DFT-PBEsol predicts that MnAs2 in Pnnm has a lattice parameter a of 5.347 Å, a cell length b of 6.034 Å, a length of lattice vector c of 2.850 Å, a ρ of 7.396 g cm⁻³ and a mean nearest-neighbour distance of 2.366 Å. DFT-r2SCAN gives In5AlP4Sb2 in P3m1 ([1-100] axis strained uniaxially by +0.75%) a lattice parameter a of 4.292 Å, a length of lattice vector c of 21.06 Å, a ρ of 4.814 g cm⁻³, a mean nearest-neighbour distance of 2.570 Å, a shortest Al–neighbor distance in the first coordination shell of 2.363 Å and a longest Al–X distance (X = first-shell neighbor) of 2.561 Å. DFT-r2SCAN gives GaAl3N3As in Pm ([100] axis strained uniaxially by +1.6%) a lattice parameter a of 5.454 Å, a cell length b of 3.314 Å, a length of lattice vector c of 5.867 Å, a ρ of 4.190 g cm⁻³, a mean nearest-neighbour distance of 1.971 Å and a shortest N–neighbor distance in the first coordination shell of 1.863 Å. DFT-r2SCAN gives In4GaPAs4 in Imm2 a lattice parameter a of 4.218 Å, a cell length b of 4.228 Å, a length of lattice vector c of 29.97 Å, a ρ of 5.342 g cm⁻³, a mean nearest-neighbour distance of 2.573 Å and a shortest In–neighbor distance in the first coordination shell of 2.574 Å. DFT-r2SCAN predicts that lanthanum sesquioxide (La2O3) in R-3 has a lattice parameter a of 6.272 Å, a length of lattice vector c of 16.63 Å, a ρ of 5.730 g cm⁻³ and a mean nearest-neighbour distance of 2.385 Å. As measured, La2O3 (hexagonal, P-3m1) has a density of 6.51 g/cm³ (X-ray). r2SCAN+D3(BJ) predicts that NbOClBr2 in C2 ([100] axis strained uniaxially by -2.4%) has a lattice parameter a of 12.69 Å, a cell length b of 3.904 Å, a length of lattice vector c of 11.21 Å, a ρ of 4.078 g cm⁻³, a mean nearest-neighbour distance of 2.192 Å and a shortest Nb–neighbor distance in the first coordination shell of 1.778 Å. DFT-HSE06 predicts that dicadmium stannate (Cd2SnO4) in C2/m has a lattice parameter a of 11.25 Å, a cell length b of 3.283 Å, a length of lattice vector c of 5.685 Å, a ρ of 7.085 g cm⁻³, a mean nearest-neighbour distance of 2.079 Å and a β (conventional cell) of 114.5 °. DFT-r2SCAN predicts that HfV3Ga2N2 in P3m1 has a lattice parameter a of 2.990 Å, a length of lattice vector c of 12.94 Å, a ρ of 8.266 g cm⁻³ and a mean nearest-neighbour distance of 2.204 Å. DFT-HSE06 gives Ba2PdO4 in Cmmm a lattice parameter a of 7.976 Å, a cell length b of 9.985 Å, a length of lattice vector c of 3.360 Å, a ρ of 5.524 g cm⁻³, a mean nearest-neighbour distance of 2.219 Å and an average bond length from Ba to its 6 closest atoms of 2.633 Å. r2SCAN+rVV10 predicts that GeBi2Te4 in R-3m ([0001] axis strained uniaxially by -1.5%) has a lattice parameter a of 4.348 Å, a length of lattice vector c of 41.34 Å, a ρ of 7.367 g cm⁻³, a mean nearest-neighbour distance of 3.027 Å, a shortest Bi–neighbor distance in the first coordination shell of 3.050 Å and a longest Bi–X distance (X = first-shell neighbor) of 3.255 Å. In the lab, unstrained GeBi2Te4 (hexagonal, R-3m) shows a = 4.324, c = 41.38 Å. In the lab, unstrained GeBi2Te4 (trigonal, R-3m) shows a density of 7.512 g/cm³ (calculated from X-ray cell). DFT-r2SCAN gives Ta2Pb in I4/mmm (-2.4% (110) biaxial strain) a lattice parameter a of 3.564 Å, a length of lattice vector c of 9.041 Å, a ρ of 16.47 g cm⁻³, a mean nearest-neighbour distance of 2.857 Å, a shortest Pb–neighbor distance in the first coordination shell of 2.931 Å and a longest Pb–X distance (X = first-shell neighbor) of 3.016 Å. DFT-r2SCAN gives AlGaPBi in Cc a lattice parameter a of 8.360 Å, a cell length b of 8.359 Å, a length of lattice vector c of 7.172 Å, a ρ of 5.487 g cm⁻³, a mean nearest-neighbour distance of 2.474 Å and a β (conventional cell) of 125.6 °. DFT-HSE06 gives Ga4AlAs3N2 in C2 (at 16 GPa) a lattice parameter a of 10.91 Å, a cell length b of 4.978 Å, a length of lattice vector c of 7.811 Å, a ρ of 6.064 g cm⁻³, a mean nearest-neighbour distance of 2.033 Å and a shortest Ga–neighbor distance in the first coordination shell of 1.923 Å. DFT-r2SCAN predicts that Ta6C5 in C2/m (+1% (001) biaxial strain) has a lattice parameter a of 5.500 Å, a cell length b of 9.538 Å, a length of lattice vector c of 5.413 Å, a ρ of 14.27 g cm⁻³, a mean nearest-neighbour distance of 2.158 Å and a shortest C–neighbor distance in the first coordination shell of 2.128 Å. DFT-r2SCAN predicts that LaIrRh in Imma has a lattice parameter a of 5.404 Å, a cell length b of 5.435 Å, a length of lattice vector c of 7.703 Å, a ρ of 12.74 g cm⁻³ and a mean nearest-neighbour distance of 2.864 Å. DFT-r2SCAN gives ScVO4 in Cmcm a lattice parameter a of 5.683 Å, a cell length b of 8.430 Å, a length of lattice vector c of 6.518 Å, a ρ of 3.401 g cm⁻³ and a mean nearest-neighbour distance of 1.767 Å. In experiments on ScVO4 (I41/amd), the density is 3600 kg/m³.